Simulation summary

With DFT (PBEsol), we obtain for a Mn-for-Co substitution (MnCo) (site 2 of 9) in Co₉Ir₅ (P3m1) (3.7% Mn) (remark: doubtful) a cell length a of 2.615 Å, a c of 28.37 Å, an average nearest-neighbor distance at the 12-coordinate dopant site of 2.584 Å and a volume change per atom of 0.034 %.

With DFT (r2SCAN), we obtain for a Ti-for-Sc substitution (TiSc) in Zr₃ScO (Pm3̄m) (1 in 8) a cell length a of 4.541 Å, an average nearest-neighbor distance at the 12-coordinate dopant site of 3.158 Å and a volume change per atom of -0.611 %.

With DFT (r2SCAN), we obtain for a Hg-for-Ga substitution (HgGa) in GaZr₄Sb (P4/mcc) (1 in 4) a cell length a of 6.784 Å, a c of 5.687 Å, an average nearest-neighbor distance at the 10-coordinate dopant site of 2.921 Å and a volume change per atom of 1.190 %.

With DFT (r2SCAN), we obtain for a potassium atom occupying a rubidium lattice site in Cl5NiRb2 (I4mm, No. 107) (on 1 of 8 sublattice sites) a cell length a of 7.089 Å, a c of 9.320 Å, an average nearest-neighbor distance at the 10-coordinate dopant site of 3.416 Å and a volume change per atom of -0.868 %.

With DFT (PBEsol), we obtain for a (100) thin film of AlInSrTe₄ (about 12 Å thick (on the ordered crystal's own axes)) a cell length a of 6.955 Å, a lattice constant b of 8.247 Å, an avg. NN distance rNN of 2.771 Å and a thickness between the outermost atoms of 11.30 Å.

Calculations on Ga₂In₃Y₃N₈ (Pm) with DFT (r2SCAN) yield a cell length a of 6.121 Å, a lattice constant b of 3.569 Å and a c of 11.37 Å.

Calculations on a vanadium-for-Zr substitution in BZO (BaZrO₃) (I4/mcm) (1 in 8) with DFT (r2SCAN) yield a cell length a of 5.914 Å, a c of 8.338 Å, an average nearest-neighbor distance at the 6-coordinate dopant site of 1.993 Å and a volume change per atom of -1.934 %.

With DFT (r2SCAN), we obtain for a Bi-for-Ta substitution (BiTa) (site 2 of 2) in MoW₄Ta₃ (P4/mmm) (1 in 12) a cell length a of 3.214 Å, a c of 12.94 Å, an average nearest-neighbor distance at the 8-coordinate dopant site of 2.866 Å and a volume change per atom of 1.160 %.